Simulation summary

When one impact of a neutral 25 eV He atom on clean W(100) (incident along the normal, on a line that passes 1.18 Å from W at the top and 1.37 Å from W 1.5 Å below the top, slab at 0 K, at the moment of the greatest force on the projectile) is calculated with RPBE on r2SCAN geometries (remark: not checked against measurements; one trajectory, not a mean), the potential energy with respect to the substrate at rest and the projectile at infinite separation is 20.64 eV.